DFT results

r²SCAN gives the (010) intermetallic Hf6CoPd2 surface [Amm2] (13.7 Å film) a workfunction of 4.25 eV.

PET-OMat-S (machine-learned potential) predicts that a (10-10)-oriented surface of HfPdSi (hafnium palladium silicide) [P-62m] (18.9 Å film) has a specific surface energy of 1.77 J m⁻².

GGA-PBEsol predicts that In replacing Sn in intermetallic AuAg2Sn [P4/mmm] (1 in 8) has a substitution energy of -0.15 eV.

vdW-DF2 predicts that the (100) surface of RbSrSb [P4/nmm] (8.4 Å film) has a theoretical smallest direct gap of 0.373 eV.

HSE predicts that the (100) surface of NiCu3 [I4/mmm] (5.3 Å film) (remark: doubtful: it includes the strain energy of another functional's geometry) has a specific surface energy of 1.65 J m⁻².

r2SCAN+rVV10 gives the (10-11) intermetallic Ta7Cr6 surface [R-3m] (8.4 Å film) a specific surface energy of 3.56 J m⁻².

N12 gives a sheet of Bi2Sb3GaTe9 [Cm] (1 layer) (remark: doubtful) an electron affinity of 4.38 eV.

HSE predicts that OsTe2 [Pnnm] (remark: doubtful: it includes the strain energy of another functional's geometry) has a formation energy from the elements of -0.28 eV atom⁻¹.

WC gives the (10-10) intermetallic Nb2CoAl3 surface [P63/mmc] (8.9 Å film) a workfunction of 3.77 eV.

HSE gives Hf replacing Sc in rock-salt ScS (1 in 16) a DOS within ~0.4 eV of EF of 0.445 states/eV per atom.

MACE-MPA-0 (machine-learned potential) gives a neutral Se vacancy (site 3 of 9) in Pt5Se9Te [P3m1] (45-atom cell, from the pure elements) (remark: doubtful: it includes the strain energy of another functional's geometry) a formation energy E_f of 1.25 eV.

GGA-PBEsol predicts that the (11-20) InGa3PAs3 surface [R3m] (8.1 Å film) has an ionisation energy of 5.04 eV.